Calculated properties

formula & space group & case & method & remark & formation enthalpy [eV per atom] \\
\hline
In4BN2As3 & R3m & - & PBEsol & - & 0.1 \\
ScAl2GaN4 & Cmmm & - & RPA@r2SCAN & - & -1.2 \\
KPbBr3 (potassium lead tribromide) & R-3c & - & PBEsol & - & -1.3 \\
Nb3PtS8 & P-3m1 & - & HSE06+D3(BJ) & doubtful: it includes the strain energy of another functional's geometry & -1.0 \\
Co5Cu2 & Immm & - & HSE06 & doubtful: it includes the strain energy of another functional's geometry & 0.0 \\
VWIr10 & Imm2 & - & r2SCAN & - & -0.2 \\
V8Co & I4/mmm & - & RPA@r2SCAN & - & -0.1 \\
Ba3ZnP2O & P4/mmm & - & HSE06 & - & -1.3 \\
Zr2AuIn3 & R-3m & - & WC & - & -0.3 \\
Ni2AuSn & F-43m & - & PBEsol & - & 0.0 \\
Ge3Sn4 & R3c & - & PBEsol & - & 0.1 \\
Sn2As2Te5 & P3m1 & ordered, space group P3m1, 21% unlike pairs & rev-vdW-DF2 & - & -0.1 \\